Calculated properties

| formula | symmetry | case | method | result |
|---|---|---|---|---|
| Mo2SSe3 | P3m1 | P substituting for S, 1 in 4 | r2SCAN+D3(BJ) | a-axis length 3.282 Å; unit-cell edge length c 12.62 Å; average distance from the impurity site to the 3 nearest atoms 2.406 Å; volumetric strain based on volume per atom -0.758 % |
| Mo4S7Se | Pm | Re substituting for Mo (site 3 of 4), 1 in 8 | PBE+D3(BJ) | a-axis length 5.473 Å; b 3.161 Å; unit-cell edge length c 12.13 Å; average distance from the impurity site to the 6 nearest atoms 2.392 Å; volumetric strain based on volume per atom -0.651 % |
| CdZn₅STe₅ | P3m1 | point defect In(Cd), 1 in 4 | r2SCAN meta-GGA | a-axis length 4.285 Å; unit-cell edge length c 21.31 Å; average distance from the impurity site to the 4 nearest atoms 2.871 Å; volumetric strain based on volume per atom 0.572 % |
| LiOH | P4/nmm | point defect Pd(Li), under -1% of biaxial strain in the (001) plane, 1 in 8 | PBE+D3(BJ) | a-axis length 3.471 Å; unit-cell edge length c 3.931 Å; average distance from the impurity site to the 4 nearest atoms 2.177 Å; volumetric strain based on volume per atom -4.286 % |
| ordered Ge₀.₉Si₀.₁ | R3m | point defect Sb(Ge) (site 4 of 9), 1 in 36 | DFT-LDA | a-axis length 3.998 Å; unit-cell edge length c 48.44 Å; average distance from the impurity site to the 4 nearest atoms 2.601 Å; volumetric strain based on volume per atom 2.070 % |
| MgSe₂O₅ | Pbcn | point defect S(Se), 1 in 8 | GGA-PBEsol | a-axis length 6.792 Å; b 10.36 Å; unit-cell edge length c 6.007 Å; average distance from the impurity site to the 3 nearest atoms 1.566 Å; volumetric strain based on volume per atom -0.913 % |
| gold aluminum oxide (AuAlO₂) | R3̄m | point defect N(O), 1 in 14 | GGA-PBE | a-axis length 2.939 Å; unit-cell edge length c 18.35 Å; average distance from the impurity site to the 4 nearest atoms 1.946 Å; volumetric strain based on volume per atom -0.280 % |
| Pb3Sn2Se2Te3 | Imm2 | - | GGA-PBEsol | a-axis length 4.408 Å; b 6.272 Å; unit-cell edge length c 22.10 Å; theoretical density 7.609 g/cm3; mean nearest-neighbor separation 3.067 Å; minimum atomic pair distance r_min 2.966 Å |